Computed values

## BaPbTi2O6 (space group Pmm2)
DFT-PBE results
E$_{form}$: -2.73 eV per atom

## NaCaLaCl$_6$ (space group #149)
DFT-PBE results
computed minimum vertical band gap: 4.401 eV

## ZnHgSSe (space group #25)
MACE-MPA-0 (machine-learned potential) results
volume: 25.2 A^3/atom

## CuScO$_2$ (space group #123)
DFT (LDA) results
N(E) within ~0.2 eV of E$_F$: 0.290 states/eV per atom
mean carrier speed at the Fermi energy: 5.214 10⁵ m/s

## ZrN (space group #194)
AM05 results
N(E) within ~0.2 eV of E$_F$: 0.262 states/eV per atom

## TaNbVN$_3$ (space group #187), ordering with P$\bar{6}$m2 symmetry, 0% of pairs unlike
LAK results
N(E) within ~0.4 eV of E$_F$: 0.113 states/eV per atom

## In$_3$Ga$_4$As$_3$Sb$_4$ (space group #160)
DFT-PBE results
lattice parameter a: 4.387 Å
c-axis length: 75.33 Å
density: 5.297 g/cm3
average nearest-neighbor distance: 2.633 Å

## Na$_2$FeO$_4$ (space group #63), biaxially strained by -2.4% in the (001) plane
DFT-PBE results
max. atomic spin moment m$_s$: 1.179 μB
strain energy E$_s$: 3.125 meV atom⁻¹
avg. in-plane stress (+ = tension): -1.528 GPa

## Li$_2$TaNbO$_6$ (space group #146), P = 4 GPa
r2SCAN+rVV10 results
remark: doubtful
electron effective mass m*: 1.16 m_e

## SrTi$_2$SnO$_6$ (space group #123)
DFT-r2SCAN results
E$_{form}$: -2.94 eV per atom

## ZrC (space group P63mc)
DFT-PBEsol results
density: 5.863 g/cm3
average nearest-neighbor distance: 2.182 Å
lattice parameter a: 3.780 Å
c-axis length: 9.451 Å
mean Zr-site bond distance (CN = 4): 2.241 Å
experiment: ZrC (B1 (NaCl), Fm-3m): density 6.59 g/cm³

## TiBiO$_3$ (space group #221)
DFT-r2SCAN results
lowest optical-branch frequency at the BZ center (negative for an imaginary mode): -100.7 cm⁻¹

## T2-MgAl$_2$C$_2$, biaxially strained by +1.2% in the (0001) plane
DFT-PBEsol results
hole effective mass (harmonic mean over directions): 0.618 m_e
strain energy E$_s$: 4.007 meV atom⁻¹
avg. in-plane stress (+ = tension): 4.635 GPa

## Mo$_2$Co (space group #140)
EAM (force field) results
remark: without LO-TO splitting
highest phonon wavenumber at q = 0 (without LO–TO splitting): 347 cm⁻¹

## ordered Hg$_{0.25}$Zn$_{0.75}$S (space group #8)
DFT (LDA) results
hole effective mass (harmonic mean over directions): 0.334 m_e

## Ba$_4$Ni$_6$SO$_{16}$ (space group #42)
PBE+U results
net magnetic moment μ: 0.00 μ_B/atom